Within DFT-PBEsol, Nb2O5 (space group #59) is found to have an energy relative to the I4/mmm structure of -134.2 meV/atom.